{"compound": "Rb2CdSiTe4", "space_group": "I-42m", "method": "r²SCAN+rVV10", "energy above hull [meV/atom]": 0.0, "cohesive energy [eV/atom]": 2.98, "density [g/cm³]": 4.94, "formation energy with spin-orbit coupling [eV/atom]": -0.748}
{"compound": "tetragonal CaAu₂Al₄Si", "space_group": "P4/nmm, #129", "method": "r2SCAN", "field gradient Vzz (Ca) [×10²¹ V/m²]": 2.11, "field gradient's asymmetry (Ca)": 0.00, "quadrupole coupling size (Ca) [MHz]": 2.08, "highest NQR line (Ca) [MHz]": 0.446, "field gradient Vzz (Al) [×10²¹ V/m²]": 1.17, "field gradient's asymmetry (Al)": 0.30}
{"compound": "ReBr3", "space_group": "R-3m", "method": "r²SCAN+rVV10", "mean Bader basin volume (Re) [Å³]": 14.5, "mean Bader basin volume (Br) [Å³]": 32.7}
{"compound": "ScNb5C5", "space_group": "C2/m", "method": "r2SCAN", "states at the Fermi level [per eV per atom]": 0.33}
{"compound": "cubic Rb₄Cd₃SnBr₁₂", "space_group": "Im-3m, #229", "method": "r²SCAN+rVV10", "field gradient Vzz (Rb) [×10²¹ V/m²]": 0.58, "field gradient's asymmetry (Rb)": 0.00, "quadrupole coupling size (Rb) [MHz]": 1.86, "highest NQR line (Rb) [MHz]": 0.930, "field gradient Vzz (Cd) [×10²¹ V/m²]": -2.53, "field gradient's asymmetry (Cd)": 0.00}
{"compound": "triclinic C₁₆H₂₈Cu₄I₄N₄O₂S₂", "space_group": "P-1, #2", "method": "r²SCAN+rVV10", "mean electron effective mass [electron masses]": 2.20}
{"compound": "CeFe2Br8", "space_group": "C2/m", "method": "HSE06", "calculated band gap [eV]": 0.5}
{"compound": "tetragonal Zr₅Ni", "space_group": "P4/mmm, #123", "method": "r2SCAN", "resistivity times mean free path along worst axis [×10⁻¹⁶ Ω m²]": 26.0}